We ran r2SCAN shifted to the HSE06 gap on ZnWO3F2 (Cmcm) and found that its refractive index at 589 nm (along a) is 1.98, its refractive index at 589 nm (along b) is 1.88 and its refractive index at 589 nm (along c) is 1.97.
We ran r2SCAN+U shifted to the HSE06 gap on Cr3V(PO4)6 (P1) and found that its refractive index at 589 nm (at 20° from c) is 1.89, its refractive index at 589 nm (at 20° from a) is 2.22 and its refractive index at 589 nm (at 24° from b) is 2.27.
When NaNiScF6 (P-31c) is calculated with r2SCAN+U shifted to the HSE06 gap, the refractive index at 589 nm (across c) is 1.49 and the refractive index at 589 nm (along c) is 1.45.
We ran r2SCAN+rVV10 shifted to the HSE06 gap on LaCuSnTeSe2 (Cmcm) and found that its refractive index at 589 nm (along a) is 4.52, its refractive index at 589 nm (along b) is 4.70 and its refractive index at 589 nm (along c) is 3.68.
When Gd2PuO6 (Immm) is calculated with r2SCAN shifted to the HSE06 gap, the refractive index at 589 nm (along a) is 3.02, the refractive index at 589 nm (along b) is 2.67 and the refractive index at 589 nm (along c) is 3.38.
We ran r2SCAN shifted to the HSE06 gap with spin–orbit coupling on SnAs2Te4 (R-3m) and found that its refractive index at 589 nm (across c) is 4.07 and its refractive index at 589 nm (along c) is 4.58.
We ran r2SCAN+U shifted to the HSE06 gap on Na2LiTiCl6 (P1) and found that its refractive index at 589 nm (at 58° from a) is 1.76, its refractive index at 589 nm (at 37° from c) is 1.77 and its refractive index at 589 nm (at 32° from a) is 1.78.
When Li2AlH5 (Cmcm) is calculated with r2SCAN shifted to the HSE06 gap, the refractive index at 589 nm (along a) is 1.82, the refractive index at 589 nm (along b) is 1.80 and the refractive index at 589 nm (along c) is 1.85.